Compound & Space group & Case & Theory & Remark & Result & expt. \\
\hline
trigonal Hg$_{2}$ZnS$_{2}$Se & P3m1 & - & Stillinger-Weber (force field) & - & cell volume per atom 24.2 Å^3/atom & - \\
Sr2RuSnO6 & No. 87 & -1.6% equibiaxial strain in (001) & DFT-PBEsol & - & unit cell dimension a 5.497 Å; unit-cell parameter c 8.219 Å; D$_{calc}$ 6.566 g/cc; mean nearest-neighbor separation 2.096 Å; minimum distance from Sn to its nearest neighbors 2.026 Å; longest Sn bond length in the first coordination shell 2.098 Å & - \\
orthorhombic Zr$_{3}$N$_{2}$O$_{3}$ & Cmc2$_{1}$ & -0.75% (001) biaxial strain & DFT-PBE & - & calculated bandgap 2.81 eV & - \\
CrC & P-6m2 & on the lattice of WC & MACE-MPA-0 (machine-learned potential) & - & bulk modulus K 108 GPa & - \\
SrCaGa2H2F8 & I4/mmm & - & DFT-PBEsol & doubtful & m$_{e}$* 3.17 m_e & - \\
monoclinic scandium aluminate & Cm & - & DFT-PBE & - & unit cell dimension a 12.65 Å; cell parameter along the b axis 3.140 Å; unit-cell parameter c 5.963 Å; D$_{calc}$ 3.473 g/cc; mean nearest-neighbor separation 1.879 Å; angle β between the conventional lattice vectors a and c 104.5 deg & ScAlO3 (perovskite, Pnma): density = 4.28 g/cm³ \\
cubic VPt$_{3}$ & Pm$\bar{3}$m & - & DFT (LDA) & - & density of states within about 0.2 eV of the Fermi energy 1.082 states/eV per atom; mean Fermi speed 2.677 10⁵ m/s; spin polarization P close to the Fermi level 73.90 %; highest spin magnetic moment among all atomic sites 1.416 Bohr magnetons & VPt3 (phase not stated): ordered moment = 1 μB (for V, 1.7 K, atomically ordered) \\
MgZnO2 & R3m & -4.5% biaxial strain in the (0001) plane & DFT-PBE & - & cell volume per atom 11.6 Å^3/atom & - \\
tetragonal ordered SrZr$_{0.5}$Ti$_{0.5}$O$_{3}$ & P4mm & at a pressure of 2 GPa & DFT-PBEsol & - & cell volume per atom 12.9 Å^3/atom & - \\
trigonal ordered HfS$_{0.5}$SeTe$_{0.5}$ & P3m1 & at a pressure of 1 GPa & PBE+D3(BJ) & - & cell volume per atom 23.9 Å^3/atom & - \\
3C-silicon carbide & F$\bar{4}$3m & +3% (111) biaxial strain & RPBE & - & elastic strain energy 30.75 meV atom⁻¹; ⟨σ$_{∥}$⟩ (tension positive) 14.69 GPa & - \\
rhombohedral InAlZnO$_{4}$ & R3m & - & DFT-PBEsol & - & calculated bandgap 1.66 eV & - \\